{"compound": "LiNbO3-type MgTiO3", "space_group": "R3c", "method": "PBEsol", "Γ-point frequency of the computational cell's topmost phonon branch [1/cm]": 780.4}
{"compound": "(010) AlGaIn2P4 surface", "space_group": "No. 8", "system": "6.0 Å film", "method": "HSE06@PBE", "calculated E_g (direct) [eV]": 1.782}
{"compound": "(11-20) Ga3InC3 surface", "space_group": "No. 187", "system": "5.2 Å film", "method": "PBEsol", "surface energy [J/m²]": 1.6}
{"compound": "α-quartz SiO2", "space_group": "P3221", "system": "(0001) surface, 7.3 Å film", "method": "PBEsol", "conduction band minimum below the vacuum level [eV]": 4.9, "expt.": "SiO2 (phase not stated): electron affinity 0.9 eV"}
{"compound": "ilmenite-type SnCaO3", "method": "r2SCAN+rVV10", "electron band mass [m0]": 0.38}
{"compound": "InGaSbBi", "space_group": "R3m", "method": "PBEsol", "volume [Å3/atom]": 33}
{"compound": "(100) AlGa2PAs2 surface", "space_group": "No. 119", "system": "7.9 Å film", "method": "HSE06@PBE", "valence band maximum below the vacuum level [eV]": 5.6}
{"compound": "Nb2CN", "space_group": "Imm2", "system": "(100) surface, 4.5 Å film", "method": "PBE", "work function [eV]": 3.9}
{"compound": "Bi2ScSbTe6", "system": "two-dimensional crystal", "method": "PBE", "remark": "doubtful", "valence band maximum below the vacuum level [eV]": 4.8}
{"compound": "ordered Hf0.75Zr0.25O2", "space_group": "No. 38", "system": "neutral vacancy on the Hf sublattice (V_{Hf}) (site 2 of 2), 24-atom cell, from the pure elements", "method": "SCAN", "remark": "doubtful: it includes the strain energy of another functional's geometry", "defect formation enthalpy ΔH_f [eV]": 18.9}
{"compound": "ordered Sn0.1Ge0.9", "space_group": "No. 8", "system": "neutral vacancy on the Ge sublattice (V_{Ge}) (site 7 of 9), 30-atom cell", "method": "GFN1-xTB (tight binding)", "calculated energy of the lowest unoccupied state relative to the highest occupied state [eV]": 0.000}
{"compound": "NbTaNa2O6", "space_group": "No. 146", "method": "HSE06@PBE", "calculated bandgap [eV]": 4.6}